Calculated properties

NH2/NH-terminated amorphous Si3N4 (4.3 NH2/nm², 4.3 NH/nm²), RuO4 adsorbed on a full inhibitor layer of acetic acid (bound by AcOH + NH2* → C2H3O2* + NH3; 4.3 per nm²), 1.16 nm² cell
functional: rev-vdW-DF2//r²SCAN+rVV10
remark: not checked against measurements; one patch of a glass that a learned potential made; the slab has a lower form
molecular E_ads, negative for exothermic adsorption: -0.54 eV